First-principles data

TiSiC2 (P63mc)
functional: AM05
remark: doubtful: it includes the strain energy of another functional's geometry
formation enthalpy: -0.07 eV/atom

CaNi2Si (P63/mmc)
functional: r2SCAN meta-GGA
formation enthalpy: -0.55 eV/atom

Pd5SbGe (P4/mmm)
functional: optB88-vdW
formation enthalpy: -0.40 eV/atom

AgCuAl2 (Cm)
functional: SevenNet-0 (machine-learned potential)
formation enthalpy: -0.12 eV/atom